DFT-r2SCAN gives Nb8TaTe in No. 14 a magnetic moment of 0.00 μB/atom.
DFT-r2SCAN gives BeMn15Ca7BaP16 in No. 156 a magnetic moment of 0.00 μB/atom.
r²SCAN+D4 predicts that TaSe3 in P21/m has a ρ of 7.85 g cm⁻³, an E_hull (compound itself excluded from the hull) of -43 meV atom⁻¹ and a N(E_F) of 0.15 per eV per atom.
DFT-r2SCAN gives Al4Zn5S11 in No. 1 a formation energy of -1.10 eV atom⁻¹.
DFT-HSE06 gives ZnMg2O3 in No. 123 a calculated minimum vertical gap between the valence and conduction bands of 4.53 eV, a ρ of 4.75 g cm⁻³ and an E_hull (compound itself excluded from the hull) of 42 meV atom⁻¹.
DFT-r2SCAN predicts that Sc4Cu3O8 in No. 166 has an incompressibility of 122 GPa.
DFT-r2SCAN predicts that the (211) surface of TaWB2 in C2/m has a r2SCAN-calculated energy of nondissociative adsorption of N2 of -0.77 eV.
r²SCAN+U gives MnPbTeO6 in No. 149 a volume per atom of 13.6 Å3/atom.
DFT-r2SCAN predicts that OsRe in No. 51 has a volume per atom of 14.3 Å3/atom.
DFT-r2SCAN predicts that TaBiO5 in No. 2 has an incompressibility of 117 GPa.
r²SCAN+D4 predicts that Ta4SeS in P4/nmm has a magnetic moment of 0.00 μB/atom.
r²SCAN+rVV10 predicts that the (11-20) surface of LiAuSc6I12 in R-3 has a CO adsorption energy E_ads from the exchange-correlation functional used in this trial of -0.79 eV and an intramolecular bond distance in adsorbed CO of 1.127 Å.